DFT results

- BaCN2 [R-3m]: HSE06 calculated E_gap 4.04 eV